DFT results

Crystal; Symmetry; Functional; Result
Ca₂VO₃(101̄2) slab; P3̄m1; r2SCAN+U; IP 1.96 eV
K₃Ag₂; C2/c; revTPSS; "ρ 2.88 g/cc; density of states at the Fermi level 0.36 per eV per atom"
defect chalcopyrite mercury indium selenide; -; r2SCAN+rVV10; K0 34 GPa
Bi2WO6; Aea2; r2SCAN with independent particles and HSE06's gap, at 589 nm; "refractive-index anisotropy Δn at 589 nm (when below the direct energy gap) 0.067; real part of the refractive index at 589 nm (provided the direct gap exceeds the photon energy) 2.38"